Computed values

- β-silicon nitride, defect pair of a Si antisite on the N site and a Si antisite on the N site (SiN–SiN), charge -2, on the N site with 3 Si at 1.73 to 1.74 Å, atom: N with 3 Si at 1.71 to 1.77 Å, 2.9 Å from the defect: r²SCAN QTAIM atomic charge of N in the ground state -2.33 e, Δq_Bader(N) relative to the pristine bulk -0.02 e
- wurtzite GaN (P63mc), interstitial Ir, charge +3, atom: N with 4 Ga at 2.00 to 2.07 Å and 1 Ir at 2.22 Å, 2.2 Å from the defect: r²SCAN QTAIM atomic charge of N in the ground state -1.50 e, Δq_Bader(N) relative to the pristine bulk 0.11 e